amorphous indium gallium zinc oxide with an atomic ratio of In:Ga:Zn = 4:1:1, O atom (bonded to 4 In; 3.70 Å from the defect) at interstitial H (charge -1; as a hydroxyl; nearest metals In at 2.5 Å, In at 2.7 Å, In at 2.8 Å, In at 3.2 Å and In at 3.3 Å); LAK on r2SCAN geometries (remark: such values missed their lab check; a learned potential made the glass; metals trap two of the electrons, and in HSE06 such forms are almost never as stable as charge +1; includes a lasting rearrangement of the glass); oxygen-17 quadrupolar coupling C_Q 1.51 MHz
amorphous In-Ga-Zn oxide (In:Ga:Zn = 10:1:1), O atom (bonded to 2 In and 1 Zn; to 3 In and 1 Zn without the defect; 3.85 Å from the defect) at an O vacancy (charge 0; the missing O was bonded to 3 In; nearest metals In at 2.1 Å, In at 2.2 Å, In at 2.8 Å, In at 3.6 Å and In at 3.6 Å); LAK on r2SCAN geometries (remark: such values missed their lab check; a learned potential made the glass; it may ionize in a larger cell; includes a lasting rearrangement of the glass); oxygen-17 quadrupolar coupling C_Q 3.74 MHz
amorphous indium gallium zinc oxide with an atomic ratio of In:Ga:Zn = 2:3:1, O atom (bonded to 2 Ga; 3.94 Å from the defect) at interstitial H (charge -1; as a hydroxyl; nearest metals Ga at 2.3 Å, Zn at 2.5 Å, Zn at 2.8 Å, Ga at 2.9 Å and In at 2.9 Å); HSE06 on r2SCAN geometries (remark: such values missed their lab check; a learned potential made the glass; it may ionize in a larger cell; metals trap two of the electrons, and in HSE06 such forms are almost never as stable as charge +1); oxygen-17 quadrupolar coupling C_Q 5.38 MHz
gallium zinc oxide (amorphous, 1 Ga per 2 Zn), O atom (bonded to 2 Ga and 2 Zn at 1.84 to 2.37 Å), defect-free, quenched sample 5; r2SCAN with semicore states (remark: such values missed their lab check; a learned potential made the glass); oxygen-17 quadrupolar coupling C_Q 3.67 MHz
indium gallium oxide (amorphous, 1 In per 2 Ga), O atom (bonded to 2 In and 1 Ga; 3.19 Å from the defect) at an O vacancy (charge 0; the missing O was bonded to 3 In and 1 Ga; nearest metals In at 1.7 Å, Ga at 2.1 Å, In at 2.3 Å, In at 2.4 Å and Ga at 3.0 Å); HSE06 on r2SCAN geometries (remark: such values missed their lab check; a learned potential made the glass); oxygen-17 quadrupolar coupling C_Q 4.73 MHz
indium gallium oxide (amorphous, 1 In per 5 Ga), O atom (bonded to 3 Ga at 1.86 to 2.09 Å), defect-free, quenched sample 4; LAK on r2SCAN geometries (remark: such values missed their lab check; a learned potential made the glass); oxygen-17 quadrupolar coupling C_Q 6.68 MHz
amorphous indium gallium zinc oxide with an atomic ratio of In:Ga:Zn = 2:1:3, O atom (bonded to 1 In, 1 Ga and 1 Zn at 1.86 to 2.08 Å), defect-free, quenched sample 5; r2SCAN with semicore states (remark: such values missed their lab check; a learned potential made the glass); oxygen-17 quadrupolar coupling C_Q 5.12 MHz
amorphous indium gallium zinc oxide with an atomic ratio of In:Ga:Zn = 1:1:2, O atom (bonded to 3 In and 1 Zn; 3.77 Å from the defect) at interstitial H (charge +1; as a hydroxyl; nearest metals Ga at 2.5 Å, Zn at 2.6 Å, Ga at 2.7 Å, In at 2.7 Å and In at 2.8 Å); HSE06 on r2SCAN geometries (remark: such values missed their lab check; a learned potential made the glass; includes a lasting rearrangement of the glass); oxygen-17 quadrupolar coupling C_Q -2.41 MHz
gallium zinc oxide (amorphous, 5 Ga per 1 Zn), O atom (bonded to 2 Ga and 1 Zn; 2.77 Å from the defect) at an O vacancy holding one H (charge -1; as H on metal; the missing O was bonded to 3 Ga; nearest metals Ga at 1.5 Å, Ga at 1.5 Å, Ga at 1.8 Å, Ga at 3.3 Å and Ga at 3.5 Å); HSE06 on r2SCAN geometries (remark: such values missed their lab check; a learned potential made the glass; metals trap two of the electrons); oxygen-17 quadrupolar coupling C_Q 5.67 MHz
amorphous In-Ga-Zn oxide (In:Ga:Zn = 1:3:2), O atom (bonded to 1 In, 1 Ga and 2 Zn; 2.85 Å from the defect) at an O vacancy holding two H (charge +2; as one H on metal and a hydroxyl; the missing O was bonded to 1 Ga and 3 Zn; nearest metals Zn at 1.8 Å, Zn at 1.9 Å, Ga at 2.2 Å, Zn at 2.9 Å and Ga at 3.3 Å); HSE06 on r2SCAN geometries (remark: such values missed their lab check; a learned potential made the glass); oxygen-17 quadrupolar coupling C_Q -1.56 MHz
amorphous indium gallium zinc oxide with an atomic ratio of In:Ga:Zn = 1:1:4, O atom (bonded to 1 In and 3 Zn; 3.66 Å from the defect) at interstitial H (charge +1; as a hydroxyl; nearest metals Zn at 2.4 Å, Zn at 2.4 Å, Zn at 2.5 Å, Zn at 2.7 Å and In at 2.7 Å); r2SCAN (remark: such values missed their lab check; a learned potential made the glass); oxygen-17 quadrupolar coupling C_Q -2.11 MHz; asymmetry ηQ of the quadrupole coupling tensor 0.44
gallium zinc oxide (amorphous, 2 Ga per 1 Zn), O atom (bonded to 2 Ga and 2 Zn; to 1 Ga and 2 Zn without the defect; 3.14 Å from the defect) at interstitial H (charge -1; as a hydroxyl; nearest metals Ga at 2.4 Å, Zn at 2.7 Å, Ga at 2.7 Å, Ga at 3.0 Å and Zn at 3.1 Å); HSE06 on r2SCAN geometries (remark: such values missed their lab check; a learned potential made the glass; metals trap two of the electrons); oxygen-17 quadrupolar coupling C_Q 2.48 MHz
amorphous In-Zn oxide (In:Zn = 1:2), O atom (bonded to 2 In and 2 Zn; 3.14 Å from the defect) at interstitial H (charge +1; as a hydroxyl; nearest metals Zn at 2.3 Å, Zn at 2.4 Å, Zn at 2.5 Å, In at 2.6 Å and Zn at 2.7 Å); r2SCAN (remark: such values missed their lab check; a learned potential made the glass; includes a lasting rearrangement of the glass); oxygen-17 quadrupolar coupling C_Q 2.54 MHz; asymmetry ηQ of the quadrupole coupling tensor 0.42
amorphous Ga-Zn oxide (Ga:Zn = 1:1), O atom (bonded to 2 Ga and 1 Zn; 1.96 Å from the defect) at an O vacancy (charge +2; the missing O was bonded to 2 Ga and 1 Zn; nearest metals Ga at 2.0 Å, Ga at 2.1 Å, Zn at 2.5 Å, Ga at 3.3 Å and Ga at 3.4 Å); r2SCAN (remark: such values missed their lab check; a learned potential made the glass); oxygen-17 quadrupolar coupling C_Q 6.54 MHz; asymmetry ηQ of the quadrupole coupling tensor 0.24
indium gallium oxide (amorphous, 3 In per 1 Ga), O atom (bonded to 4 In; 3.34 Å from the defect) at an O vacancy (charge 0; the missing O was bonded to 4 In; nearest metals In at 1.5 Å, In at 2.2 Å, In at 2.2 Å, In at 2.5 Å and In at 3.7 Å); r2SCAN (remark: such values missed their lab check; a learned potential made the glass); oxygen-17 quadrupolar coupling C_Q -2.56 MHz; asymmetry ηQ of the quadrupole coupling tensor 0.25
amorphous indium gallium zinc oxide with an atomic ratio of In:Ga:Zn = 3:2:1, O atom (bonded to 1 In and 2 Ga at 1.89 to 2.14 Å), defect-free, quenched sample 3; LAK on r2SCAN geometries (remark: such values missed their lab check; a learned potential made the glass); oxygen-17 quadrupolar coupling C_Q 4.02 MHz
amorphous Ga-Zn oxide (Ga:Zn = 1:5), O atom (bonded to 1 Ga and 2 Zn; 3.50 Å from the defect) at an O vacancy (charge +2; the missing O was bonded to 1 Ga and 3 Zn; nearest metals Ga at 2.0 Å, Zn at 2.1 Å, Zn at 2.6 Å, Zn at 2.7 Å and Ga at 3.2 Å); HSE06 on r2SCAN geometries (remark: such values missed their lab check; a learned potential made the glass); oxygen-17 quadrupolar coupling C_Q 3.94 MHz
amorphous In-Ga-Zn oxide (In:Ga:Zn = 1:3:6), O atom (bonded to 1 In and 2 Ga at 1.83 to 2.25 Å), defect-free, quenched sample 5; LAK on r2SCAN geometries (remark: such values missed their lab check; a learned potential made the glass); oxygen-17 quadrupolar coupling C_Q 4.45 MHz
amorphous indium gallium zinc oxide with an atomic ratio of In:Ga:Zn = 1:4:1, O atom (bonded to 1 In and 2 Ga at 1.84 to 2.24 Å), defect-free, quenched sample 8; r2SCAN with semicore states (remark: such values missed their lab check; a learned potential made the glass); oxygen-17 quadrupolar coupling C_Q 4.16 MHz
amorphous indium gallium zinc oxide with an atomic ratio of In:Ga:Zn = 2:1:2, O atom (bonded to 3 In and 1 Zn; 2.82 Å from the defect) at an O vacancy holding two H (charge +2; as one H on metal and a hydroxyl; the missing O was bonded to 3 In and 1 Zn; nearest metals Zn at 1.9 Å, In at 2.1 Å, In at 2.2 Å, Ga at 3.7 Å and In at 3.8 Å); r2SCAN (remark: such values missed their lab check; a learned potential made the glass); oxygen-17 quadrupolar coupling C_Q -3.30 MHz; asymmetry ηQ of the quadrupole coupling tensor 0.36
amorphous In-Zn oxide (In:Zn = 2:1), O atom (bonded to 3 In and 1 Zn; 2.90 Å from the defect) at an O vacancy (charge 0; the missing O was bonded to 3 In; nearest metals In at 1.9 Å, In at 2.0 Å, In at 2.5 Å, Zn at 3.0 Å and Zn at 3.1 Å); r2SCAN (remark: such values missed their lab check; a learned potential made the glass); oxygen-17 quadrupolar coupling C_Q 1.40 MHz; asymmetry ηQ of the quadrupole coupling tensor 0.32
indium gallium oxide (amorphous, 2 In per 1 Ga), O atom (bonded to 4 In at 2.14 to 2.31 Å), defect-free, quenched sample 4; r2SCAN with semicore states (remark: such values missed their lab check; a learned potential made the glass); oxygen-17 quadrupolar coupling C_Q 4.17 MHz
indium zinc oxide (amorphous, 1 In per 1 Zn), O atom (bonded to 3 In and 1 Zn; to 2 In and 1 Zn without the defect; 3.73 Å from the defect) at an O vacancy holding one H (charge +1; as H on metal; the missing O was bonded to 1 In and 3 Zn; nearest metals Zn at 2.0 Å, In at 2.2 Å, Zn at 2.3 Å, In at 3.0 Å and Zn at 3.1 Å); r2SCAN (remark: such values missed their lab check; a learned potential made the glass; includes a lasting rearrangement of the glass); oxygen-17 quadrupolar coupling C_Q 3.09 MHz; asymmetry ηQ of the quadrupole coupling tensor 0.16
amorphous indium gallium zinc oxide with an atomic ratio of In:Ga:Zn = 5:1:3, O atom (bonded to 4 In; 3.47 Å from the defect) at an O vacancy (charge +2; the missing O was bonded to 2 In and 2 Zn; nearest metals Zn at 1.8 Å, Zn at 2.0 Å, In at 2.4 Å, In at 2.4 Å and Ga at 3.1 Å); HSE06 on r2SCAN geometries (remark: such values missed their lab check; a learned potential made the glass; includes a lasting rearrangement of the glass); oxygen-17 quadrupolar coupling C_Q -3.92 MHz
indium zinc oxide (amorphous, 1 In per 3 Zn), O atom (bonded to 1 In and 3 Zn; 3.43 Å from the defect) at an O vacancy (charge +2; the missing O was bonded to 4 Zn; nearest metals Zn at 1.8 Å, Zn at 1.9 Å, Zn at 2.0 Å, Zn at 2.1 Å and Zn at 3.0 Å); LAK on r2SCAN geometries (remark: such values missed their lab check; a learned potential made the glass; the sign means little, as η is near 1); oxygen-17 quadrupolar coupling C_Q -2.20 MHz
amorphous indium gallium zinc oxide with an atomic ratio of In:Ga:Zn = 1:2:1, O atom (bonded to 1 In and 2 Ga; 3.22 Å from the defect) at interstitial H (charge -1; as a hydroxyl; nearest metals Ga at 2.3 Å, Ga at 2.4 Å, In at 2.5 Å, Ga at 2.6 Å and In at 2.9 Å); r2SCAN (remark: such values missed their lab check; a learned potential made the glass; metals trap two of the electrons, and in HSE06 such forms are almost never as stable as charge +1; includes a lasting rearrangement of the glass); oxygen-17 quadrupolar coupling C_Q 5.98 MHz; asymmetry ηQ of the quadrupole coupling tensor 0.12
indium zinc oxide (amorphous, 5 In per 1 Zn), O atom (bonded to 3 In and 1 Zn at 2.02 to 2.63 Å), defect-free, quenched sample 5; LAK on r2SCAN geometries (remark: such values missed their lab check; a learned potential made the glass); oxygen-17 quadrupolar coupling C_Q 2.96 MHz
amorphous In2O3 (a-In2O3), O atom (bonded to 4 In at 2.10 to 2.18 Å), defect-free, quenched sample 6; r2SCAN with semicore states (remark: such values missed their lab check; a learned potential made the glass); oxygen-17 quadrupolar coupling C_Q 2.19 MHz
indium gallium oxide (amorphous, 1 In per 1 Ga), O atom (bonded to 1 In and 2 Ga; 2.60 Å from the defect) at interstitial H (charge -1; as H on metal; nearest metals In at 1.8 Å, In at 2.1 Å, In at 3.1 Å, Ga at 3.3 Å and Ga at 3.3 Å); r2SCAN (remark: such values missed their lab check; a learned potential made the glass; usually not the lowest form at this charge; includes a lasting rearrangement of the glass); oxygen-17 quadrupolar coupling C_Q 5.33 MHz; asymmetry ηQ of the quadrupole coupling tensor 0.43
amorphous InGaZnO4 (a-InGaZnO4), O atom (bonded to 1 In, 1 Ga and 1 Zn; 2.79 Å from the defect) at an O vacancy holding one H (charge -1; as H on metal; the missing O was bonded to 2 In, 1 Ga and 1 Zn; nearest metals In at 1.8 Å, Zn at 1.9 Å, Ga at 2.3 Å, In at 2.6 Å and Zn at 3.0 Å); r2SCAN (remark: such values missed their lab check; a learned potential made the glass; it may ionize in a larger cell; metals trap two of the electrons, and in HSE06 such forms are almost never as stable as charge +1); oxygen-17 quadrupolar coupling C_Q 5.19 MHz; asymmetry ηQ of the quadrupole coupling tensor 0.83